transition-state theory on r²SCAN+rVV10 run on bare Mo(110) surface, butylamine adsorbed, 1.12 nm² cell finished: Arrhenius activation energy of molecular desorption (250 °C) = 1.59 eV, log10 of the prefactor of molecular desorption in s⁻¹ (250 °C) = 17.9, log10 of the rate constant of molecular desorption in s⁻¹ (150 °C) = -1.1, log10 of the rate constant of molecular desorption in s⁻¹ (250 °C) = 2.6, log10 of the rate constant of molecular desorption in s⁻¹ (350 °C) = 5.0, log10 of the rate constant of molecular desorption in s⁻¹ (450 °C) = 6.7